PBEsol+SOC gives In3AuNd (#107) a magnetic moment of 0.7 μB per atom.
BLYP+D3(BJ) gives GaIn4AsSb4 (#44) (biaxial ε∥ = -1.6%, (001) plane) a calculated band gap Eg of 0.0 eV.
r2SCAN gives Nb8Au (I4/mmm) (-2% biaxial strain in the (001) plane) an electronic density of states near the Fermi level (within about 0.2 eV) of 0.849 states/eV per atom, a strain energy of 12.13 meV per atom and a mean in-plane normal stress in the tension-positive convention of -5.435 GPa.
r2SCAN+rVV10 gives O (I4/mmm) (at 4 GPa, started as I4/mmm) an electronic density of states near the Fermi level (within about 0.2 eV) of 0.349 states/eV per atom and a ⟨vF⟩ of 6.093 10⁵ m/s.
r2SCAN predicts that MnRaSeO6 (#149) (under 6 GPa pressure) has a largest local magnetic moment (spin contribution) of 2.754 μB.
rVV10 gives C2H5F6N2Bi (#14) (remark: without LO-TO splitting) a top zone-centre optical mode of 3282 1/cm.
HSE06 predicts that Cu2KRb3Sb2 (#6) has a heat of formation of -0.4 eV per atom.
PBEsol predicts that antiperovskite SnBa3O (#221) (biaxial ε∥ = -1.5%, (001) plane) has a strain energy of 3.988 meV per atom and a mean in-plane normal stress in the tension-positive convention of -1.416 GPa.